Calculated properties

## Ba₂ThP₂ (barium thorium phosphide) [P-3m1, trigonal]
r²SCAN+rVV10 results
crystal density: 5.21 g/cm3
energy relative to the most stable decomposition products: 59 meV atom⁻¹
cohesive energy (E_coh): 4.85 eV atom⁻¹
DOS(EF): 0.57 per eV per atom

## EuCu₄As₂ (europium copper arsenide) [R-3m, rhombohedral], H at an interstitial site (Hᵢ)
DFT-r2SCAN results
binding energy Eb of one inserted H atom: -0.35 eV
effective volume of one added hydrogen atom: 3.6 Å3
change in the cell's net magnetic moment due to a single hydrogen interstitial: -0.23 μ_B

## KYS₂ (potassium yttrium sulfide) [R-3m, rhombohedral], P dopant on a S site (P_S)
r²SCAN+rVV10, against HSE06's band edges results
donor ionization energy ΔED from the conduction band edge: 2.50 eV
acceptor transition level relative to the valence band maximum: 1.34 eV
energy separation between the deepest defect level and the nearest band edge: 1.34 eV

## GdAl intermetallic [Cmcm, orthorhombic]
DFT-r2SCAN results
maximum local moment m_max: 7.31 μ_B
saturation magnetic polarisation Js: 0.00 T
absolute DOS spin polarization at EF: 0.0 %
ferromagnetic stabilization energy relative to the lowest competing magnetic order: -27 meV per magnetic atom

## ordered CuAlSe₀.₅S₁.₅ (100) surface [Pm, monoclinic], against: TiO2
r²SCAN+rVV10 results
E_vac − E_VBM (semilocal DFT): 4.92 eV
electron affinity χ from a semilocal functional: 3.21 eV

## Ti2SnN [P63/mmc]
DFT-r2SCAN results
formation energy: -1.16 eV atom⁻¹

## YNiIn intermetallic [P-62m, hexagonal]
DFT-r2SCAN results
crystal density: 7.26 g/cm3
energy relative to the most stable decomposition products: 3 meV atom⁻¹
cohesive energy (E_coh): 4.27 eV atom⁻¹
DOS(EF): 0.88 per eV per atom

## Cs₂Sn₂O₃ (cesium tin oxide) [I2₁3, cubic]
an optimally tuned hybrid with spin-orbit coupling results
computed band gap: 2.93 eV

## +1 charge state of ClV with tin in a side position and germanium in a back position in 3C-SiC strained by (+0.83, +2, −2)%
r²SCAN energies of spin-polarised determinants results
energy of the spin-zero state above the triplet: 0.11 eV

## Y₂BiO₂ (yttrium bismuth oxide) [I4/mmm, tetragonal], (101) face
r²SCAN+rVV10 results
vacuum work function: 4.01 eV

## LiNiN (lithium nickel nitride) [Pmma, orthorhombic]
r²SCAN+rVV10 results
mean atomic volume: 10.6 Å³/atom

## LaZn₂ intermetallic [Fd-3m, cubic]
DFT (LDA) results
computed band gap: 0.00 eV

## Ra₅Nb₂O₁₀ (radium niobium oxide) [C2, monoclinic], O self-interstitial (Oᵢ)
DFT-r2SCAN results
effective volume of one added oxygen atom: 0.9 Å3
change in the cell's net magnetic moment due to a single oxygen interstitial: 2 μ_B

## SmCoGe₂ (samarium cobalt germanide) [Cmcm, orthorhombic]
DFT-r2SCAN results
crystal density: 8.16 g/cm3
energy relative to the most stable decomposition products: -13 meV atom⁻¹
DOS(EF): 0.45 per eV per atom

## Ta₂Sb (tantalum antimonide) [P4/nmm, tetragonal]
DFT-r2SCAN results
mean atomic volume: 21.6 Å³/atom

## SiO2: α-quartz with 1 B added, and 1 O and 1 Si removed, in charge state −1, structure 44a79a
Our DFT code (PBEsol) results
energy referenced to the starting point: -3.23 eV

## PdTa₂S₆ (palladium tantalum sulfide) [C2/m, monoclinic], neutral S vacancy (V_S)
r²SCAN+rVV10 results
change in total cell magnetization due to one vacancy: 0.00 μ_B

## TlPO4 [Pnma]
DFT-r2SCAN results
crystal density: 6.18 g/cm3
energy relative to the most stable decomposition products: -20 meV atom⁻¹
cohesive energy (E_coh): 4.57 eV atom⁻¹

## Mg solute in Al under −0.5 GPa at T = 250 °C
PBEsol barriers and modes in the five-frequency model results
remark: positive pressure is hydrostatic tension
base-10 logarithm of the solute diffusivity D in cm²/s: -14.73

## CuInSe₂ (dopant: Li, doping density: 10^18.6/cm³, growth: 550 °C at anion share 1 and Cu share 1)
VASP (PBEsol) results
log₁₀ of the free-hole density nh in cm⁻³: 20.83
log₁₀(compensating charge density/cm⁻³): 19.38
chemical potential excess over saturation: -0.533 eV

## CoPt₄CuAl₂ intermetallic [P4/mmm, tetragonal]
DFT-r2SCAN results
crystal density: 14.37 g/cm3
energy relative to the most stable decomposition products: 22 meV atom⁻¹
cohesive energy (E_coh): 5.51 eV atom⁻¹
DOS(EF): 0.32 per eV per atom

## cubic yttrium oxyfluoride (331) surface [F-43m, cubic]
DFT-r2SCAN results
surface energy per unit area: 1.06 J m⁻²

## NaLuTe₂ (sodium lutetium telluride) [R-3m, rhombohedral]
an optimally tuned hybrid (PBE-based) results
short-range HFX fraction αSR (tuned): 37.4 %
Wannier function spread (tuning orbital): 3.10 Å²

## CaNd₂Pd₂ intermetallic [C2/m, monoclinic]
DFT-r2SCAN results
crystal density: 6.55 g/cm3

## (NH₄)₂Zn₂P₆O₁₈·8H₂O [P-1, triclinic]
an optimally tuned hybrid (PBE-based, with a spin-orbit correction) results
computed Eg,dir − Eg,fund (OT hybrid functional): 0.06 eV

## Ti2Sb [I4/mmm]
r²SCAN+rVV10 results
total magnetic moment per atom: 0.00 μB per atom

## PrNiH₃ (praseodymium nickel hydride) [Cmcm, orthorhombic]
DFT-r2SCAN results
crystal density: 6.21 g/cm3
energy relative to the most stable decomposition products: 62 meV atom⁻¹
DOS(EF): 0.32 per eV per atom

## ErCoGe₂ (erbium cobalt germanide) [Cmcm, orthorhombic]
DFT-r2SCAN results
formation energy: -0.59 eV atom⁻¹

## hafnium tritelluride [P2₁/m, monoclinic]
rev-vdW-DF2 results
total magnetic moment per atom: 0.00 μB per atom

## Ta₇Mo₂Tl intermetallic [P4/nmm, tetragonal]
r²SCAN+rVV10 results
formation energy: 0.01 eV atom⁻¹

## yttrium oxychloride [Pmmn, orthorhombic]
r²SCAN+D4 results
crystal density: 3.54 g/cm3

## GaAs doped with carbon to 10^18.5 atoms/cm³ and grown at a temperature of 725 °C (anion share 0)
VASP (PBEsol with hybrid band edges) results
log₁₀ of the free-hole density nh in cm⁻³: 18.47
acceptor level measured from the valence-band edge: 0.0205 eV
log₁₀(compensating charge density/cm⁻³): 16.86
chemical potential excess over saturation: 1.18 eV